formula; space group; theory; remark; direction-averaged hole mass mh (harmonic mean) [m₀]
In2PbI6; R3, rhombohedral; r2SCAN; doubtful; 2.854